Simulation summary

Crystal & System & Method & Remark & ε(+2/+1) − E_VBM, 4H-SiC [eV] & ε(+1/0) − E_VBM, 4H-SiC [eV] \\
\hline
vacant C site near the interface of SiO₂ on 4H-SiC(11̄00) & 0.2 Å into the 4H-SiC from interface 2, at a site bonded to 1 O + 3 Si & HISS & one site in one model; a metastable level in HSE06; the defect moves or rebonds away from this site; includes a wider rearrangement of the stack; the same calculation in HSE06 missed its lab check & 0.72 & 0.45 \\